Computed values

Task: estimate the PET-OMat-S (machine-learned potential) result for Ni2ZrTiO6 [R3].
Answer: shear modulus (Hill average) 76.59 GPa, Young's modulus (Hill average) 198.2 GPa, highest zone-centre vibration of the computed cell 660.0 cm⁻¹, energy of mixing from NiTiO3 and NiZrO3 in the R-3 structure 1.588 meV/atom, Poisson's ratio (Hill average) 0.294 and longitudinal speed of sound in a polycrystal 7.019 km/s

Q: What does r2SCAN+rVV10 give for Mo3SSe2Te3 [P3m1]?
A: The density of states within about 0.2 eV of the Fermi level is 0.319 states/eV per atom.

Task: estimate the rVV10 result for Cu2Ga2S3Te [P3m1].
Answer: volume 21.9 Å³/atom

Q: What does r2SCAN give for L12 Pd3Ti?
A: The density of states within about 0.2 eV of the Fermi level is 0.509 states/eV per atom and the mean Fermi velocity is 2.244 10⁵ m/s.

Q: What does r2SCAN give for Li4SSe3Sn2Te2 [P1] (remark: without LO-TO splitting)?
A: The highest zone-center phonon is 375 cm-1.

Q: What does HSE06 give for ZrGa2Ge [P4/mmm]?
A: The formation energy is -0.39 eV/atom.

Q: What does r2SCAN+rVV10 give for Se2SnTe2Zr [P2/m]?
A: The density is 5.812 g/cm³, the mean distance to the nearest neighbour is 2.786 Å, the lattice constant a is 6.550 Å, the lattice constant b is 3.872 Å, the lattice constant c is 7.036 Å and the β of the conventional cell is 94.13 °.

Q: What does HSEsol give for phosphorus trioxide (P2O3) [R3m]?
A: The calculated smallest direct gap is 5.574 eV.

Q: What does PBEsol give for potassium auride (KAu) [Fm-3m]?
A: The volume is 36.0 Å³/atom.

Q: What does HSE06 give for AuCsMgTe2 [Cmme]?
A: The calculated band gap is 2.86 eV.

Task: estimate the PET-OMat-S (machine-learned potential) result for LuCoIrGe2 [I-4m2] (-0.75% biaxial strain in the (001) plane).
Answer: energy relative to the unstrained cell 1.394 meV/atom and mean in-plane stress, positive in tension -1.837 GPa

Task: estimate the r2SCAN result for AsLa2Pd2Si [P-6m2].
Answer: volume 22.6 Å³/atom

Task: estimate the r2SCAN result for AgBSe2 [I-42d] (remark: doubtful).
Answer: hole mass (harmonic mean over directions) 0.382 m_e

Task: estimate the PBEsol result for Al3Sr2Zn [R-3m].
Answer: lowest optical phonon at the zone centre (negative if imaginary) 108.3 cm⁻¹, resistivity from phonons at 300 K (in the basal plane) 19.25 μΩ cm, resistivity from phonons at 300 K (along c) 24.20 μΩ cm, electron-phonon coupling constant λ 0.526 and electrons' mean free path at 300 K 5.993 nm

Q: What does HISS give for LiNa5O6 [Cm]?
A: The calculated band gap is 5.36 eV.

Q: What does rVV10 give for GeInSbSe4 [R3m] (+2.25% [11-20]/[0001] shear strain)?
A: The lowest optical phonon at the zone centre (negative if imaginary) is 35.75 cm⁻¹.

Task: estimate the LDA result for Pt2Sb2ScY [P-4m2].
Answer: energy of mixing from YPtSb and ScPtSb in the F-43m structure 10.99 meV/atom

Task: estimate the r2SCAN-L result for Ag2NaTa3O9 [P-3m1].
Answer: volume 12.5 Å³/atom

Task: estimate the r2SCAN result for AgCuGa2S3Te [Cm].
Answer: volume 21.9 Å³/atom

Q: What does r2SCAN give for Be2KLiSb2 [P-3m1] (with the lattice vectors of KLiBe2As2)?
A: The mean distance to the nearest neighbour is 2.554 Å and the mean distance from the Sb site to its 3 nearest neighbours is 2.364 Å.

Task: estimate the SCAN+rVV10 result for As3GaNi4 [P-6m2] (remark: doubtful: it includes the strain energy of another functional's geometry).
Answer: formation energy -0.35 eV/atom

Q: What does HSE06 give for As2GeSn [I-42d] (with the lattice vectors of ZnGeAs2)?
A: The density of states within about 0.2 eV of the Fermi level is 0.698 states/eV per atom.

Task: estimate the rMS-RPBEl result for TiSiO4 [I-4] (remark: doubtful).
Answer: hole mass (harmonic mean over directions) 1.685 m_e

Q: What does r2SCAN give for BrCl3CsOV [P1] (biaxial ε_∥ = -2%, (100) plane)?
A: The longest distance from Cl to its first shell of neighbours is 2.289 Å and the strain normal to the (100) plane is 2.403 %.